Formula & Space group & Theory & Polycrystalline shear modulus in the Voigt-Reuss-Hill approximation [GPa] & Isotropic Young's modulus in the Voigt–Reuss–Hill (VRH) scheme [GPa] & VRH Poisson's ratio & Longitudinal wave speed cL in a polycrystal [km/s] & Isotropic aggregate VS [km/s] & θD^el [K] \\
\hline
HfInZr4 & P2/m, no. 10 & PET-OMat-S (machine-learned potential) & 31.34 & 84.28 & 0.344 & 4.054 & 1.975 & 233.4 \\